Measurements on FeVO4 (P-1) find a formation enthalpy of -277.72 kcal/mol (298 K). Calculations on CrVO4-type FeVO₄ with DFT-r2SCAN (remark: doubtful: it includes the strain energy of another functional's geometry) yield a ΔHf of -2.1 eV/atom.